[DFT (PBEsol)] Ba2GeTe2F2 in P-4m2, S substituting for Te, 1 in 8: substitution energy = -0.4 eV
[HISS+SOC] La2AlSi in Amm2, (010) surface, 6.7 Å film: density of states within about 0.2 eV of the Fermi level = 0.941 states/eV per atom
[BEEF-vdW] ZrWCoSi₂(100) surface in No. 119, film thickness 7.5 Å (remark: doubtful: it includes the strain energy of another functional's geometry): surface energy = 2.1 J/m2
[rev-vdW-DF2] ordered CdSn₂Se₂.₅S₀.₅ in No. 65: volume = 26 Å³/atom
[DFT (r2SCAN)] Pd₈Au₂Te in No. 12: lattice constant a = 14.28 Å, lattice constant b = 4.118 Å, lattice constant c = 6.124 Å, density = 13.02 g/cm³, mean distance to the nearest neighbour = 2.757 Å, β of the conventional cell = 103.4 °
[r²SCAN+D3(BJ)] TaMo₄S₁₀ in No. 8, two-dimensional (2D) nanosheet, 2-layer slab: density of states within about 0.2 eV of the Fermi level = 0.227 states/eV per atom
[hybrid DFT (HSE06)] YGe₂TaO₈ in No. 82: calculated widest gap near the Fermi level = 5.061 eV, calculated gap between filled and empty levels = 5.061 eV
[DFT (PBEsol)] Sc₆RuP₂(10-10) surface in No. 189, film thickness 12.4 Å: calculated band gap = 0.0 eV